Compound & Symmetry & System & Method & Remark & Result \\
\hline
monoclinic HfO2 & P21/c & Y on Hf's site & DD-RSH-CAM & this method missed its lab check & (+/-) transition level above the valence band 1.55 eV; (+/-) transition level below the conduction band 5.30 eV \\
AlN & - & complex formed by a Be dopant on an Al site and an Y dopant on an Al site, charge 0, spin 1/2, about C1 symmetry, nucleus: Be with 4 N at 1.79 to 1.83 Å, part of the defect, 1.83 Å from the atom with the most spin & r2SCAN on HSE06 geometries & - & isotropic ⁹Be HFCC a$_{iso}$ 5.03 MHz; dipolar hyperfine coupling constant T of ⁹Be (A∥ = a$_{iso}$ + 2T) -0.71 MHz; ⁹Be nuclear quadrupolar coupling constant C$_Q$ 0.54 MHz; integrated spin magnetization in the atom's Voronoi volume -0.005 electrons \\
aqueous-phase H$_2$O$_2$/HF oxidation of the Si–Si bond in a SiHF$_2$-SiH$_3$ cluster representing silicon & - & 3 extra waters included explicitly, relative to the preassociated etchant at 1 M, multistep oxidation path & r2SCAN-D4/SMD//B3LYP-D4 & this method missed its lab check; in ωB97M-V/SMD it lies below a neighboring minimum, so is no barrier from that side & Gibbs energy of activation for TS1 measured from the separated reactants (Si-O formation and H transfer, 25 °C) 22.7 kJ mol⁻¹ \\
cleavage of the Si–N bond of the silicon nitride cluster model Si(NH$_2$)$_2$(OH)-NHSiH$_3$ by HF in aqueous solution & - & with 1 more explicit water and 1 M etchant, adduct-forming associative path & DLPNO-CCSD(T)/CBS//B3LYP-D4 plus ωB97M-V/SMD solvation & this method missed its lab check; probably overstates the barrier, as another protonated group would leave first; ωB97M-V's Si-N barriers are far below those from measured etch rates & Gibbs free energy of activation ΔG‡ at 25 °C for the greatest climb from the reactants or any previously reached minimum 78.2 kJ mol⁻¹; log10 k (Eyring, per bond, k in s⁻¹, 25 °C, 1 M etchant) -0.9 \\
Ge & - & Pt on a lattice site, experimental lattice constants, q = 0 & r²SCAN & the ground state's spin is unsure & partial charge q from Bader analysis of one Ge atom 2.4 Å away from the defect center, the lower in signed value of 2 types there 0.07 e; average Bader charge of 3 Ge atoms 2.4 Å from the defect center (higher-valued of 2 types at that distance) 0.24 e; q$_{Bader}$(Ge) averaged over 9 atoms 3.9 Å from the defect center 0.00 e; q$_{Bader}$(Ge) averaged over 3 atoms 4.2 Å from the defect center -0.01 e; atoms-in-molecules (AIM) charge of one germanium atom 4.9 Å from the defect's center 0.00 e \\
the reaction Ti(N(CH3)2)2Cl2* → Ti(CH3NCH2)(N(CH3)2)Cl2* + H* on Al-terminated Al3Ti(110) precovered with 7.1 CH3 per nm² & - & 1.4 nm² cell & rev-vdW-DF2 & this method missed its lab check on clean surfaces' barriers; the layer has a lower arrangement that the search missed; the program warned about an electronic state; the search may have missed a lower arrangement of the layer; the layer is metastable; it binds differently on the clean surface & ΔE$_a$,app (covered − clean), with gas-phase reference states 1.98 eV \\
wurtzite GaN & P63mc & In on Ga's site next to Zn on Ga's site, charge 0, spin 1/2, about Cs symmetry, nucleus: Ga with 4 N at 1.93 to 1.96 Å, 1.95 Å from the atom with the most spin, mean of 2 alike & HSE & - & ⁶⁹Ga quadrupole coupling constant 11.5 MHz; EFG asymmetry (V$_{xx}$ − V$_{yy}$)/V$_{zz}$ 0.37; integrated spin magnetization in the atom's Voronoi volume -0.004 electrons; s-projected spin magnetization within the atom's PAW sphere -0.004 electrons; l = 1 component of the spin population in the atom's PAW sphere -0.005 electrons; atomic d spin population ρ$_d$ (PAW sphere) 0.007 electrons \\
Ti$_2$N & P4$_2$/mnm & Sb diffusion via vacancies, replacing titanium, with a titanium-site vacancy as its partner & r²SCAN & - & local magnetic moment on Sb in the transition state 0 μ_B; saddle-point relaxation volume 6.7 Å3; minimum Sb-N distance at the transition state 2.58 angstrom; minimum Sb-Ti distance at the transition state 2.64 angstrom \\
MgO & - & B dopant on a Mg site, charge 0, C3v symmetry, local vibrational mode: the highest of 2 & HSE06 at r2SCAN's lattice & its lab check passed, but had no case like this & harmonic wavenumber ν̃ 785 cm⁻¹ \\
OH-functionalized amorphous SiO$_2$ (4.1 groups/nm²) & - & reaction O-H* + O-Al(OiPr)2* → (O)2Al(OiPr)* + iPrOH (later ligand exchange; following O-H* + Al(OiPr)3 → O-Al(OiPr)2* + iPrOH; the grafted Al is bonded to one O and one OH of the surface), 1.45 nm² supercell & r2SCAN+rVV10 & this method missed its lab check on barriers; one patch of a glass that a learned potential made & activation energy E$_a$ 0.08 eV; activation barrier for the reverse reaction, starting from the adsorbed products 0.27 eV; effective activation barrier E$_{eff}$ (maximum height of any state above any preceding state, desorption included) 1.99 eV \\
reaction vtms* → Si(CH3)2(CHCH2)* + CH3* on Al/Cu-terminated θ-CuAl2(101) & - & vtms: vinyltrimethylsilane, SiC5H12 & r2SCAN+rVV10//rev-vdW-DF2 & not checked against measurements & Δ$_r$E for separately adsorbed species 0.04 eV \\
•As(Ga2As) dangling bond near the Al$_2$O$_3$/GaAs(001) interface with As termination & - & 1.6 Å into the GaAs from interface 2, the lower As-terminated (001) face of GaAs against Al2O3, total charge 0, reaction: As-H + H′2 → As-H′ + HH′ & r2SCAN+rVV10 & one path at one site in one model; an end point may not be fully relaxed; more than one step, with one saddle converged; the path dips below its end; not checked against measurements & E$_{TS}$ − E$_{FS}$ 0.67 eV \\
the gas-phase protolysis RuCl2(CO)3 + HCOOH → Ru(HCOO)Cl(CO)3 + HCl & - & - & transition-state theory with Eckart tunneling on PBE0-D3(BJ)//ωB97X-D3(BJ) & the same calculation in ωB97M-V missed its lab check on rates; overstated, as the saddle lies below the reactants & log₁₀[k$_∞$(100 °C)/(cm³ molec⁻¹ s⁻¹)] -11.6; log₁₀[k$_∞$(200 °C)/(cm³ molec⁻¹ s⁻¹)] -12.4; log₁₀[k$_∞$(300 °C)/(cm³ molec⁻¹ s⁻¹)] -12.8; log₁₀[k$_∞$(400 °C)/(cm³ molec⁻¹ s⁻¹)] -13.1 \\
a-InGaZnO$_4$ obtained at a quenching rate of 270 K ps⁻¹ & - & O atom (neighbours Ga at 1.96 Å (which has 5 O), Zn at 2.09 Å (6 O), In at 2.19 Å (6 O), In at 2.23 Å (6 O)), quenched structure 7, no defects, broadening of 1 eV, energy axis shifted so the ZnO peak matches experiment & r2SCAN with a full core hole & not checked against measurements; a learned potential made the glass & absolute height of the 1st of 4 peaks in the oxygen K-edge absorption spectrum 0.95 Mb; maximum cross-section σ$_{max}$ of O K-edge absorption peak 2 of 4 0.99 Mb; absolute height of the 3rd of 4 oxygen K-edge absorption peaks 0.70 Mb; σ$_{peak}$ (O K-edge, peak 4 of 4) 0.31 Mb \\
amorphous In-Ga-Zn oxide (In:Ga:Zn = 2:3:1) & - & O atom (neighbours Ga at 1.84 Å (which has 4 O), Ga at 2.06 Å (5 O), In at 2.08 Å (4 O)), defect-free, quenched sample 7, 1 eV broadening, energy scale calibrated to ZnO's measured peak & LAK with a full core hole on r2SCAN geometries & not checked against measurements; a learned potential made the glass & absolute height of the 1st of 3 peaks in the oxygen K-edge absorption spectrum 0.91 Mb; maximum cross-section σ$_{max}$ of O K-edge absorption peak 2 of 3 0.88 Mb; absolute height of the 3rd of 3 oxygen K-edge absorption peaks 0.50 Mb \\
amorphous phase of In-Ga-Zn-O with 4:1:1 cation stoichiometry & - & O atom (bonded to 4 In at 2.15 to 2.30 Å), pristine structure from quench run 7 & r²SCAN & such values missed their lab check; a learned potential made the glass & ¹⁷O C_Q -2.54 MHz; electric-field-gradient (EFG) asymmetry η 0.63 \\
Pt on P's site in free-standing monolayer phosphorene & - & - & HSE & - & highest stable charge state 0.00 e; lowest thermodynamically stable charge state -1 e \\
NbAl3 & I4/mmm & D022 structure, under a constant hydrostatic pressure of 4 GPa, in tension along [001], other stresses relaxed, stress and strain counted from the hydrostatic state & r²SCAN & - & enthalpy per atom at 1% tensile strain relative to zero strain 1.4 meV atom⁻¹; enthalpy per atom at 2.5% tensile strain relative to zero strain 8.7 meV atom⁻¹; enthalpy per atom at 5% tensile strain relative to zero strain 33.5 meV atom⁻¹; enthalpy per atom at 7.5% tensile strain relative to zero strain 72.6 meV atom⁻¹; enthalpy per atom at 10% tensile strain relative to zero strain 124.0 meV atom⁻¹; enthalpy per atom at 12.5% tensile strain relative to zero strain 185.6 meV atom⁻¹ \\
amorphous Ga-Zn oxide (Ga:Zn = 2:1) & - & Ga atom (bonded to 4 O; 3.90 Å from the defect) at interstitial H (charge +1; as a hydroxyl; nearest metals Ga at 2.4 Å, Zn at 2.5 Å, Zn at 2.6 Å, Ga at 2.8 Å and Ga at 3.1 Å) & r²SCAN & not checked against measurements; a learned potential made the glass; without the cell's charged background, about 0.2 eV higher per unit of positive charge; with the core hole its sign may differ & initial-state gallium 1s core-electron binding energy minus its mean value in the film without defects 0.08 eV; initial-state Ga 1s core-level binding energy shift relative to the same atom in the defect-free structure 0.12 eV \\
C_Si near the 4H-SiC(1$\bar{1}$00)/SiO$_2$ interface & - & in 4H-SiC, 2.1 Å from interface 2, site coordinated by 4 C & r²SCAN & one site in one model; shallow levels aren't counted & stable charge state across the 4H-SiC band gap 0.00 e \\
ZnTe & F-43m & B on Zn's site, charge +1 & GGA-PBEsol & - & B self-force constant (same in all directions) 8.1 eV/Å² \\
Al$_2$La & Fd$\bar{3}$m & complex formed by a N interstitial and a vacancy on the La sublattice & RPBE + defect scattering theory & not checked against measurements & dilute-limit defect resistivity per at.% 54.1 μΩ cm per at.% \\
amorphous In-Zn oxide (In:Zn = 2:1) & - & O atom (bonded to 1 In and 3 Zn; to 2 In and 2 Zn without the defect; 2.52 Å from the defect) at an O vacancy (charge +2; the missing O was bonded to 2 In and 2 Zn; nearest metals Zn at 2.0 Å, In at 2.2 Å, Zn at 2.3 Å, In at 2.4 Å and In at 3.6 Å) & HSE06 on r2SCAN geometries & such values missed their lab check; a learned potential made the glass; includes a lasting rearrangement of the glass; the sign means little, as η is near 1 & ¹⁷O C_Q 3.62 MHz \\
aqueous conversion of [Mn(C2H3O2)(OH)(H2O)4] (distorted octahedral, sextet, ligand bound by 1 carboxyl O) to [Mn(C2H3O2)(OH)(H2O)2] (trigonal bipyramidal, sextet, ligand bound by 2 carboxyl O) & - & balanced by liquid water; ligand, in any protonation state: acetate & PBE0-D3(BJ)/SMD//B3LYP-D4 with no outer waters & not checked against measurements & Gibbs energy change under standard-state conditions at 25 °C -10.9 kJ mol⁻¹ \\